r²SCAN gives the (112) surface plane of tetrarooseveltite (bismuth arsenate) a surface energy of 0.71 J/m². r²SCAN gives Mo5RuV6(001) surface in Immm, #71 a surface energy of 2.94 J/m². r²SCAN gives Cu3O12Ta4(100) surface in Im-3, #204 a surface energy of 1.18 J/m². r²SCAN gives GeO8Ti3(100) surface in P4122, #91 (different surface termination) a surface energy of 0.84 J/m². r²SCAN gives GeO4Sn(010) surface in P21/c, #14 a surface energy of 1.27 J/m². r²SCAN+rVV10 gives HgNa6Te3(101) surface in I4/mmm, #139 a surface energy of 0.33 J/m². r²SCAN predicts that MgRu7Ti6(21-34) surface in R-3, #148 has a surface energy of 2.84 J/m². r²SCAN+rVV10 gives bismuth oxysulfide(010) surface in Pnnm, #58 a surface energy of 0.66 J/m².